First-principles data

Nb impurity at the bcc-Mo Σ11(113)[11̄0] STGB, segregation site: most open Mo, boundary area per solute atom = 0.99 nm² by r²SCAN (remark: this method missed its lab check) → segregation energy relative to a substitutional site in bulk Mo (negative = favorable segregation) -0.57 eV